Computed values

formula & system & theory & remark & energy cost of deforming the surface to its adsorbed geometry [eV] & adsorbate deformation energy [eV] & interaction energy between the distorted adsorbate and distorted surface [eV] & non-local dispersion part of the adsorption energy [eV] \\
\hline
RuCpEt(CO)2 adsorbed on amorphous SiO2 with 4.1 F per nm² & non-dissociative adsorption, θ = 0.69 nm⁻² & r2SCAN+rVV10 & one small patch, and a learned potential made the glass; the surface is metastable, as it has a lower form & 0.01 & 0.01 & -0.83 & -0.57 \\